tetragonal Ba4Sn3O10 in I4/mmm, point defect Pm_Ba, site 4e at 0 0 0.3, in the growth that favours it most
functional: r2SCAN with HSE06 band edges
remark: further charges may be stable
formation energy with Fermi level at valence band top (charge +1): -2.18 eV
formation energy with Fermi level at valence band top (charge 0): 0.93 eV

orthorhombic MgCd2ZnO4 in Imma, point defect Zn_Mg, in the growth that favours it most
functional: r2SCAN with HSE06 band edges
formation energy with Fermi level at valence band top (charge 0): 0.12 eV

tetragonal VO(PO4) in P4/n, point defect Nb_V, in the growth that favours it most
functional: r2SCAN+rVV10 with HSE06 band edges
formation energy with Fermi level at valence band top (charge 0): 0.62 eV

orthorhombic As2SO6 in P2_12_12, point defect Cr_As, in the growth that favours it most
functional: r2SCAN+rVV10 with HSE06 band edges
formation energy with Fermi level at valence band top (charge +2): 0.93 eV

monoclinic BaSn2O3 in C2/c, point defect H_i, in the growth that favours it most
functional: r2SCAN with HSE06 band edges
formation energy with Fermi level at valence band top (charge +1): 0.18 eV

orthorhombic Ca2HfO4 in Pbam, point defect Nb_Hf, in the growth that favours it most
functional: r2SCAN with HSE06 band edges
formation energy with Fermi level at valence band top (charge +1): -3.43 eV
formation energy with Fermi level at valence band top (charge 0): 0.51 eV
formation energy with Fermi level at valence band top (charge -1): 5.44 eV

wolframite-type ScNbO4 in P2/c, point defect Zr_Sc, in the growth that favours it most
functional: r2SCAN with HSE06 band edges
remark: further charges may be stable
formation energy with Fermi level at valence band top (charge 0): 0.65 eV

tetragonal TiSn2O4 in P4_2/mbc, Ti-site vanadium, in the growth that favours it most
functional: r2SCAN with HSE06 band edges
formation energy with Fermi level at valence band top (charge +1): -0.17 eV

Mg2HgZnS4 in I-42m, Mn on Mg's site, in the growth that favours it most
functional: r2SCAN with HSE06 band edges
formation energy with Fermi level at valence band top (charge +3): -0.30 eV
formation energy with Fermi level at valence band top (charge +2): -0.59 eV
formation energy with Fermi level at valence band top (charge +1): -0.50 eV
formation energy with Fermi level at valence band top (charge 0): 0.02 eV

orthorhombic HfO2 in Pca2_1, point defect Al_Hf, in the growth that favours it most
functional: r2SCAN with HSE06 band edges
remark: further charges may be stable
formation energy with Fermi level at valence band top (charge +1): 1.54 eV
formation energy with Fermi level at valence band top (charge 0): 2.75 eV
formation energy with Fermi level at valence band top (charge -1): 3.81 eV

AgGaTe2 in I-42d, Mn on Ga's site, in the growth that favours it most
functional: r2SCAN+rVV10 with HSE06 band edges
remark: further charges may be stable
formation energy with Fermi level at valence band top (charge 0): 0.72 eV
formation energy with Fermi level at valence band top (charge -1): 0.75 eV

triclinic BaV8O21 in P-1, point defect W_V, site 2i at 0.46 0.18 0.08, in the growth that favours it most
functional: r2SCAN with HSE06 band edges
remark: further charges may be stable
formation energy with Fermi level at valence band top (charge +1): -2.10 eV
formation energy with Fermi level at valence band top (charge 0): 0.21 eV